First-principles data

H2/a-InGaZnO4, clean amorphous surface, intact molecule, surface coverage 0.86 nm^-2 / r2SCAN+rVV10 (remark: one small patch, and a learned potential made the glass) / shortest interfacial H-Zn bond, adsorbate H to substrate Zn: 2.16 Å / largest Δd(H-H) on adsorption: 0.016 Å